Calculations on the protolysis of Hf(N(CH3)2)4 by CH3OH in the gas phase, giving Hf(N(CH3)2)3(CH3O) and HN(CH3)2 with transition-state theory with Eckart tunneling on ωB97M-V//ωB97X-D3(BJ) (remark: this method missed its lab check on rates; overstated, as the saddle lies below the reactants) yield a common logarithm of the limiting high-pressure reaction probability per collision at 100 °C of -0.6, a common logarithm of the limiting high-pressure reaction probability per collision at 200 °C of -1.6, a common logarithm of the limiting high-pressure reaction probability per collision at 300 °C of -2.2 and a common logarithm of the limiting high-pressure reaction probability per collision at 400 °C of -2.7.
With transition-state theory with Eckart tunneling on ωB97M-V//ωB97X-D3(BJ) (ωB97X-V for some structures), we obtain for the gas-phase oxidative addition of CH4 to Ru(C6H6) to form RuH(C6H6)(CH3) (remark: this method missed its lab check on rates; spin-contaminated; a lower saddle may exist; needs a change of spin, so may be far slower; a far lower saddle may exist; may be far slower at low pressure; a path in another spin may be far faster) a high-pressure-limit log₁₀(reaction efficiency per collision) on the singlet PES at 100 °C of -6.2, a high-pressure-limit log₁₀(reaction efficiency per collision) on the singlet PES at 200 °C of -5.6, a high-pressure-limit log₁₀(reaction efficiency per collision) on the singlet PES at 300 °C of -5.2 and a high-pressure-limit log₁₀(reaction efficiency per collision) on the singlet PES at 400 °C of -4.9.
With transition-state theory with Eckart tunneling on ωB97M-V//ωB97X-D3(BJ), we obtain for the gas-phase abstraction reaction of H atoms with Ta(CH3O)5 to give Ta(CH3O)4(HCHO) and H2 (remark: not checked against measurements) a common logarithm of the limiting high-pressure reaction probability per collision at 100 °C of -5.4, a common logarithm of the limiting high-pressure reaction probability per collision at 200 °C of -4.9, a common logarithm of the limiting high-pressure reaction probability per collision at 300 °C of -4.5 and a common logarithm of the limiting high-pressure reaction probability per collision at 400 °C of -4.2.
With transition-state theory with Eckart tunneling on ωB97M-V//ωB97X-D3(BJ), we obtain for the gas-phase reaction of the rhodium amidinate complex Rh(Me-amd)(CO)2 with atomic chlorine to form Rh(CH3NC(CH2)NCH3)(CO)2 and HCl (Me-amd: N,N'-dimethylacetamidinate) (remark: not checked against measurements; overstated, as the saddle lies below the reactants; the pair may be trapped as a complex) a common logarithm of the limiting high-pressure reaction probability per collision at 100 °C of -0.9, a common logarithm of the limiting high-pressure reaction probability per collision at 200 °C of -1.4, a common logarithm of the limiting high-pressure reaction probability per collision at 300 °C of -1.7 and a common logarithm of the limiting high-pressure reaction probability per collision at 400 °C of -1.9.